Task: estimate the SevenNet-l3i5 (machine-learned potential) result for CaAlF6 (Fm-3m).
Answer: lowest optical phonon at the zone centre (negative if imaginary) -39.04 cm⁻¹

Task: estimate the DFT-PBEsol result for TaPt5 (Cmmm).
Answer: lowest optical phonon at the zone centre (negative if imaginary) 96.16 cm⁻¹

Task: estimate the DFT-PBEsol result for Cd4SnSiO8 (I-4).
Answer: lowest optical phonon at the zone centre (negative if imaginary) 44.74 cm⁻¹

Task: estimate the DFT (LDA) result for Zr3Ga (P63/mmc).
Answer: lowest optical phonon at the zone centre (negative if imaginary) 71.88 cm⁻¹